Simulation summary

ordered SiNI0.5Br0.5 (space group Pc, No. 7); r²SCAN+rVV10; maximum zone-center phonon frequency without the nonanalytic correction: 966 cm⁻¹; position of the strongest Raman peak between 120 and 400 cm⁻¹: 146 cm⁻¹; Raman scattering efficiency of the strongest peak in the 120–400 cm⁻¹ range: 432.0 10⁻⁹ per cm and steradian; total Raman efficiency S_tot in the 120–400 cm⁻¹ window without LO lines: 668.3 10⁻⁹ per cm and steradian; area of the most intense Raman band in the 120–400 cm⁻¹ range as a percentage of the full-spectrum area: 34 %